1. monoclinic CoCrSe4 (#10): r2SCAN+rVV10 site moments (Co) 0.32 μB, site moments (Cr) 2.62 μB